DFT results

compound & case & method & remark & result \\
\hline
bare (0001) face of ruthenium & reaction Ru(tmm)(CO)3 → C7H5O3Ru* + H* (by C-H scission; Ru(tmm)(CO)3 = tricarbonyl(trimethylenemethane)ruthenium) at a full inhibitor layer of methanethiol (bound by MeSH → CH3S* + ½ H2; 6.3 per nm²), 1.57 nm² supercell & rev-vdW-DF2//r²SCAN+rVV10 & not checked against measurements; the inhibitors move aside, over an unknown barrier & ΔE_rxn (separated reactants → adsorbed products) 1.12 eV \\
the reaction BCl* + H* → HCl* + B* on Mo(321) & - & rev-vdW-DF2 & not checked against measurements & reaction energy relative to isolated adsorbed species, without coadsorbate interactions 2.01 eV \\